Calculated properties

| Crystal | Symmetry | Case | Theory | Remark | Result |
|---|---|---|---|---|---|
| chalcopyrite ZnSiAs2 | - | Ge_Si defect, 1-in-8 replacement | DFT-r2SCAN | - | substitution energy 0.2 eV |
| Eu2PBr(11-20) slab | R-3m | 4.2 Å thick film | DFT-PBEsol | - | mean distance to the nearest neighbour 2.796 Å; distance between the film's outermost nuclei 2.418 Å; shortest distance between two atoms 2.742 Å |
| A15 V3Al | - | Pd_Al defect, 1-in-8 replacement | DFT-r2SCAN | doubtful | substitution energy -0.1 eV |
| Sn2ZrF8 | C2/m | sheet, 2 layers | r2SCAN+rVV10 | - | ionization energy 6.7 eV |
| ZrTiAs2 | R3m | (11-20) surface, 5.5 Å film | DFT-PBEsol | - | theoretical band gap 0.0 eV |
| CdSn4Se5(100) slab | I4/m | 18.6 Å thick film | PET-MAD-S 1.6 (machine-learned potential) | - | surface energy 0.3 J/m2 |
| Ti3Pt2Ni | P21/m | - | DFT-r2SCAN | doubtful: it relaxed to a cell whose proportions differ from the given one's by over 8% | volume 15 Å³/atom |
| Co6Ga5Ge(010) slab | Cmmm | 18.1 Å thick film | PBEsol+DMFT | - | theoretical band gap 0.0 eV |
| Ti3VN4 | Cmmm | neutral vanadium antisite on the titanium site (site 1 of 2), pure-element reservoirs, 32-atom supercell | SevenNet-0 (machine-learned potential) | - | formation energy 1.5 eV |
| MgLaRhGe2(100) slab | I-4m2 | 10.4 Å thick film | DFT-r2SCAN | - | surface energy 1.4 J/m2 |
| MnCr2O8 | P-3 | two-dimensional structure, 2-layer-thick film | r2SCAN+rVV10 | - | net magnetic moment 0.3 μB/atom |
| Hf4NbN5 | I4/m | V_Hf (q = 0) defect, pure-element reservoirs, 30-atom supercell | DFT-PBEsol | - | formation energy 2.5 eV |
| TiTe4(110) slab | P4/mcc | 18.2 Å thick film | mBEEF | - | density of states within about 0.2 eV of the Fermi level 0.254 states/eV per atom |
| MgAs2O6 | P-31m | - | SCAN+rVV10 | - | theoretical band gap 3.9 eV |
| Ag3Cu7 | P4/mmm | - | vdW-DF2 | doubtful: it includes the strain energy of another functional's geometry | formation energy 0.1 eV/atom |
| NiAg4Al5 | Pm | In_Al defect (site 1 of 5), 1-in-20 replacement | r2SCAN+rVV10 | - | density of states within about 0.4 eV of the Fermi level 0.263 states/eV per atom |